Crystal  Symmetry  Method  Result
Hf5VRu4  P4/mmm  DFT (r2SCAN)  ⟨q_Bader⟩(Hf) 1.42 e; ⟨q_Bader⟩(V) -0.46 e; ⟨q_Bader⟩(Ru) -1.66 e
moschelite (HgI)  I4/mmm  r²SCAN+rVV10  ⟨q_Bader⟩(Hg) 0.32 e; ⟨q_Bader⟩(I) -0.32 e